First-principles data

Crystal & Theory & Permanent dipole difference of the optical transition [D] \\
\hline
C_B(0,-1) C_B(0,0) C_B(2,1) C_N(0,-1) C_N(0,1) C_N(1,0) defect in hBN under (+1, +1)% strain & r²SCAN Berry phase and orbital centroids & 20.2 \\